First-principles data

Q: What does r2SCAN give for triclinic Hg2Zn2SeTe2S in P1 (remark: doubtful: it includes the strain energy of another functional's geometry)?
A: The formation energy referenced to the Cm phases of Zn4SeTe2S and Hg4SeTe2S is 5.975 meV per atom.

Task: estimate the SevenNet-l3i5+D3(BJ) (machine-learned potential) result for triclinic HgZn7Se2Te4S2 in P1.
Answer: formation energy referenced to the Cm phases of Zn4SeTe2S and Hg4SeTe2S 0.434 meV per atom